Calculated properties

formula	space group	method	remark	magnetization M [μB/atom]
ordered Cs0.25K0.75Se	C2	r2SCAN+rVV10	-	0.00
LiPt	P-6m2	GGA-PBE	-	0.00
WNiSr2O6	I4/m	r2SCAN+U	-	0.00
MgSr2Ge2O7	P-42_1m	r²SCAN	-	0.00
CuEu	Pm-3m	r²SCAN	-	3.68
In2Hg5Te8	P-4m2	GGA-PBE	-	0.00
Pd2RbAs2	I4/mmm	r²SCAN	-	0.00
NaZn(CO3)(OH)	Pc	r²SCAN	-	0.00
GaRhLa	Pnma	r²SCAN	-	0.00
Ti2CeSi	Cmcm	r²SCAN	-	0.00
Nb2Ba5O10	P1	r²SCAN	-	0.00
Tl3PO4	P6_3	r²SCAN	-	0.00
Al2Cd2S5	P-4	r2SCAN+rVV10	-	0.00
vacancy-ordered double perovskite SnRb2Br6	-	r2SCAN+rVV10	-	0.00
Sb2Se3	P2_1/c	r2SCAN+rVV10	-	0.00
Cd2PdSm6	P-62m	r²SCAN	4f moments left out; the magnetic order is undecided	0.05
Pb3Te4	R-3m	r²SCAN	-	0.00
RhK3F6	P2_1/c	r²SCAN	-	0.00
CdBaO2	Pnma	r2SCAN+rVV10	-	0.00
CsAlTe2	C2/c	r2SCAN+rVV10	-	0.00
Sn2PtRuTa2	P-4m2	r²SCAN	-	0.00
SnLaPbF7	Cm	r²SCAN	-	0.00
Rb2NaHoCl6	I4/m	r2SCAN+rVV10	4f moments left out	0.00
Ac2Th5Si12	P6/mmm	r2SCAN+rVV10	-	0.00
marcasite RuP2	-	r²SCAN	-	0.00
4H-ZnS	-	r2SCAN+rVV10	-	0.00
Ca2SrSb2	Pnma	r²SCAN	-	0.00
BiAgBa	P4/nmm	r²SCAN	-	0.00
RhNdGe3	I4mm	r²SCAN	4f moments left out	0.00
Ga2CrGeO8	Amm2	r²SCAN	-	0.00
RuB2-type OsB2	-	r2SCAN+rVV10	-	0.00
WRa2O5	Pnma	r²SCAN	-	0.00